Calculated properties

Formula  Space group  Method  G [GPa]  Young's modulus of elasticity [GPa]  Transverse contraction ratio  Mass per unit volume [g/cc]  Bulk modulus (K) [GPa]  Universal elastic anisotropy (AU)  observed
Hf2Cu4ZnAl  P-3m1  DFT-r2SCAN  71.0  183  0.29  9.82  144  0.07  -
TiFeSi  P-62m  DFT-r2SCAN  101  251  0.24  5.53  158  1.2  TiFeSi (ordered Fe2P-type superstructure, orthorhombic, Ima2): density 5.57 g/cm³ (directly measured density)
CoNi2Pt6  Fmmm  DFT-r2SCAN  99.3  262  0.32  17.8  242  0.43  -
Co3Pd5  P4/mmm  DFT-r2SCAN  64.8  174  0.34  10.8  181  2.2  -
RbHS3  P21  r2SCAN+rVV10  6.3  16.7  0.33  2.51  15.9  1.6  -
NbVMn  Amm2  DFT-r2SCAN  78.9  202  0.28  7.54  151  0.05  -
PdGeTe  P213  DFT-r2SCAN  42.5  111  0.31  8.04  96.1  0.54  -
Ca2NiPd2  Immm  DFT-r2SCAN  31.3  82.8  0.32  5.83  76.8  1.1  -
YInGeS4  P21  r2SCAN+rVV10  17.4  43.5  0.25  3.93  27.2  1.0  -
ZrTiSbP  P-6m2  DFT-r2SCAN  74.2  185  0.24  6.17  120  0.64  -
AgAuIn4  P4/mmm  DFT-r2SCAN  20.2  54.5  0.35  8.86  60.7  0.25  -
MoRu3Al2  P4/mmm  DFT-r2SCAN  111  288  0.30  9.12  240  0.39  -
Ba2SrBN3  P4/mmm  DFT-r2SCAN  15.5  43.2  0.39  4.97  65.0  11  -
NiCu4Zn4  I4/mmm  DFT-r2SCAN  43.5  119  0.36  8.72  143  4.0  -
YCuAu  Cmcm  DFT-r2SCAN  33.5  89.7  0.34  9.85  90.5  0.74  -
Ca2Pd3Au  R-3m  DFT-r2SCAN  41.0  109  0.32  8.53  103  0.44  -
ScTiW2C3  Cm  DFT-r2SCAN  137  337  0.23  9.81  196  0.67  -
CaSb2S4  C2  r2SCAN+rVV10  9.5  25.8  0.36  3.86  28.7  10  -
ZnCr2Se2S2  F-43m  DFT-r2SCAN  40.9  106  0.29  4.82  85.0  0.18  -
WNi2  Immm  DFT-r2SCAN  113  297  0.32  13.8  277  1.4  -
Ca2Rh4ZnSb3  P-4m2  DFT-r2SCAN  29.8  82.2  0.38  7.58  110  0.32  -
Mg5Pt2  Ibam  DFT-r2SCAN  29.0  77.7  0.34  6.69  80.4  0.63  -
Sc3CoC4  Immm  DFT-r2SCAN  132  318  0.21  4.54  183  0.06  -
Mg2Cd2TeSe3  C2  r2SCAN+rVV10  15.1  41.0  0.36  4.61  48.7  1.2  -